At the ωB97X-D3(BJ) level, the pre-reaction complex of the gas-phase ligand exchange SnH₃(CH₃) + AlH₃ → SnH₄ + AlH₂(CH₃) (singlet) shows a Sn-C bond length (bond that breaks during the reaction) of 2.11 Å, a MBO of the Sn–C bond that breaks in the reaction of 1.08, an Al-H bond length (bond that breaks during the reaction) of 1.60 Å, a MBO of the Al–H bond that breaks in the reaction of 0.89, a tin–hydrogen distance for the bond that the reaction forms of 2.91 Å and a Sn–H Mayer BO (bond made in the reaction) of 0.05. At the ωB97X-D3(BJ) level, the activated complex in the gas-phase protolytic reaction between SnH₃(CH₃) and H₂ that yields SnH₄ and CH₄ (singlet path) shows a breaking Sn–C bond length of 2.43 Å, a Sn–C Mayer BO (bond being broken) of 0.48, a breaking H–H bond length of 1.14 Å, a Mayer bond order (MBO) of the H–H bond being broken of 0.38, a r(Sn–H) for the bond being formed of 2.07 Å and a Mayer bond order of the forming Sn-H bond of 0.39.